Compound & Symmetry & System & Method & Remark & Arrhenius activation energy at 300 °C of the net-transport (not tracer) diffusivity of Mo (along c) [eV] & Log10 of the net-transport (not tracer) diffusivity of Mo in cm²/s at 100 °C (along c) & Log10 of the net-transport (not tracer) diffusivity of Mo in cm²/s at 300 °C (along c) & Log10 of the net-transport (not tracer) diffusivity of Mo in cm²/s at 400 °C (along c) \\
\hline
MoSi2 & I4/mmm & 0.2 at.% excess Mo & RPBE + transition-state theory with r2SCAN vibrations & the same calculation in r2SCAN missed its lab check on diffusion in compounds; a lower path may exist; may not be converged with the cell's size & 2.92 & -43.2 & -29.4 & -25.6 \\